Simulation summary

In2Sn2S5 (C2/m) | hybrid DFT (HSE06) | calculated smallest valence-to-conduction band separation at the same k-point: 0.95 eV | calculated band gap including spin-orbit coupling: 0.85 eV | calculated min. direct gap (incl. SOC): 0.95 eV
PrYCu2O4 (P-3m1) | hybrid DFT (HSE06) (remark: 4f levels left out) | calculated smallest valence-to-conduction band separation at the same k-point: 3.92 eV